Calculated properties

Compound, Symmetry, Case, Theory, Remark, Result
CsCl-type NbRu, -, -, PET-MAD-S 1.6 (machine-learned potential), doubtful: the cell is unstable against strain in DFT, G_VRH 38.06 GPa; Young's modulus E in the Hill approximation 106.6 GPa; elastic stiffness coefficient c11 215.7 GPa; elastic stiffness coefficient c12 160.8 GPa; elastic stiffness coefficient c44 47.39 GPa
Fe7Co, P2/m, -, MEAM (force field), -, G_VRH 81.82 GPa; Young's modulus E in the Hill approximation 213.7 GPa
ordered NiGe0.125Si0.875, Pm, -, MACE-MPA-0 (machine-learned potential), -, G_VRH 72.30 GPa; Young's modulus E in the Hill approximation 188.7 GPa
In2GaAlSe6, R3, -, SevenNet-l3i5 (machine-learned potential), -, G_VRH 12.31 GPa; Young's modulus E in the Hill approximation 34.57 GPa; elastic stiffness coefficient c11 88.31 GPa; elastic stiffness coefficient c12 56.95 GPa; elastic stiffness coefficient c13 39.57 GPa; elastic stiffness coefficient c33 92.26 GPa
Na3BiSe4, I-43m, -, PET-OMAD-S (machine-learned potential), -, G_VRH 7.18 GPa; Young's modulus E in the Hill approximation 19.49 GPa; elastic stiffness coefficient c11 34.45 GPa; elastic stiffness coefficient c12 16.80 GPa; elastic stiffness coefficient c44 6.26 GPa; VRH Poisson's ratio 0.357
InAl2, Immm, -, PET-MAD-S 1.6 (machine-learned potential), -, G_VRH 12.45 GPa; Young's modulus E in the Hill approximation 35.00 GPa; VRH Poisson's ratio 0.406; polycrystalline longitudinal sound velocity 4.021 km s⁻¹; polycrystalline transverse sound velocity 1.603 km s⁻¹; θD from the mean sound velocity 201.6 K
AgCuS, Cmcm, -, PBEsol+D3, doubtful: it relaxed to a cell whose proportions differ from the given one's by over 8%, G_VRH 20.19 GPa; Young's modulus E in the Hill approximation 55.03 GPa; VRH Poisson's ratio 0.363; polycrystalline longitudinal sound velocity 3.704 km s⁻¹; polycrystalline transverse sound velocity 1.717 km s⁻¹
cubic MoO3, -, -, PET-MAD-S 1.6 (machine-learned potential), -, G_VRH 109.3 GPa; Young's modulus E in the Hill approximation 279.8 GPa; elastic stiffness coefficient c11 534.1 GPa; elastic stiffness coefficient c12 50.15 GPa; elastic stiffness coefficient c44 60.03 GPa; VRH Poisson's ratio 0.280
WPb2, P6422, keeping the WSn2 lattice, GGA-PBE, -, G_VRH 62.27 GPa; Young's modulus E in the Hill approximation 167.2 GPa; elastic stiffness coefficient c11 270.2 GPa; elastic stiffness coefficient c12 120.2 GPa; elastic stiffness coefficient c13 127.9 GPa; elastic stiffness coefficient c33 301.1 GPa
ordered W0.5Mo0.5Te2, P-6m2, -, rev-vdW-DF2, -, G_VRH 32.11 GPa; Young's modulus E in the Hill approximation 76.11 GPa; elastic stiffness coefficient c11 129.8 GPa; elastic stiffness coefficient c12 28.43 GPa; elastic stiffness coefficient c13 11.88 GPa
InTe, P-6m2, -, PBE+D3(BJ), -, G_VRH 13.50 GPa; Young's modulus E in the Hill approximation 34.00 GPa; elastic stiffness coefficient c11 50.37 GPa; elastic stiffness coefficient c12 17.96 GPa; elastic stiffness coefficient c13 12.10 GPa
TiNbN2, P-6m2, -, PET-OMAD-S (machine-learned potential), -, G_VRH 145.4 GPa; Young's modulus E in the Hill approximation 370.3 GPa; elastic stiffness coefficient c11 491.3 GPa; elastic stiffness coefficient c12 169.9 GPa; elastic stiffness coefficient c13 157.2 GPa; elastic stiffness coefficient c33 503.3 GPa